Computed values

FO4Sn2V [No. 14]; r²SCAN+rVV10; formation energy per atom: -2.2 eV/atom
Al2As2GaLiSe2 [No. 26]; r2SCAN meta-GGA; ρ: 3.95 g/cm3; signed distance to the hull of all other phases (positive above): 13 meV atom⁻¹; cohesive energy (E_coh): 3.69 eV/atom